First-principles data

formula & space group & theory & site moments (B) [μB] \\
\hline
Mn3B2 & P4/mbm & DFT-r2SCAN & -0.14 \\